Simulation summary

RhBa8As3Br4 (R-3m) by r²SCAN+rVV10 shifted to the HSE06 gap -> index of refraction at 589 nm for light polarized perpendicular to the c-axis 3.59, refractive index at 589 nm for light polarized along c 3.21